Computed values

bond scission in adsorbed N2H4 to give 2 NH2* on Mo(110) by harmonic transition-state theory on RPBE//rev-vdW-DF2 => log10 of the forward rate constant in s⁻¹ (200 °C) 11.3, log10 of the forward rate constant in s⁻¹ (300 °C) 11.7, log10 of the forward rate constant in s⁻¹ (400 °C) 12.0, log10 of the backward rate constant in s⁻¹ (300 °C, per site at unit coverages) -11.7, log10 of the reaction probability per collision from the gas (300 °C) 0.0
*CH3CHO + *O → *CH2CHO + *OH on Ru(0001) by harmonic transition-state theory on RPBE//rev-vdW-DF2 => log10 of the forward rate constant in s⁻¹ (200 °C, per site at unit coverages) 2.6, log10 of the forward rate constant in s⁻¹ (300 °C, per site at unit coverages) 4.5, log10 of the forward rate constant in s⁻¹ (400 °C, per site at unit coverages) 5.8, log10 of the backward rate constant in s⁻¹ (300 °C, per site at unit coverages) 7.4